compound, system, theory, remark, result
adsorbate-free monoclinic HfO2(-111) surface, "ordered monolayer of the phosphonic acid C8H19O3P (R-PO(OH)2 → RPO3H* + H*, R = octyl, H* on a surface anion)", rev-vdW-DF2, "this kind of calculation missed its lab check; at one density or more, a proton has passed between the heads, so the equation gives their average form; at one density or more, protons moved, so the layer isn't quite the equation's product", "surface coverage giving the lowest energy per molecule, out of 2.29 and 4.58 2.29 molecules/nm²"
bare Au(111), "ordered monolayer of the alkyne C20H38 (R-C≡CH → RCC* + ½ H2, R = octadecyl)", rev-vdW-DF2, this kind of calculation missed its lab check; without the herringbone reconstruction, "most stable coverage by energy per molecule (among 3.92, 4.58 and 5.49) 4.58 molecules/nm²"